compound & symmetry & system & functional & shortest Cl···Cl pair distance d$_{min}$ [Å] \\
\hline
Cs$_{6}$Tl$_{3}$Ti$_{3}$Br$_{16}$Cl$_{2}$ & Cm & pair arrangement: intermediate & r2SCAN & 4.627 \\
Hf$_{2}$Pd$_{2}$Te$_{7}$Cl & P$\bar{3}$m1 & pair arrangement: intermediate & r²SCAN+rVV10 & 5.373 \\
Ag4Hg2Sn2S5ClSe2 & P1 & close pair & r2SCAN & 5.372 \\